With HSEsol, we obtain for AlAuLa in C2/m a volume of 24.6 Å³ per atom.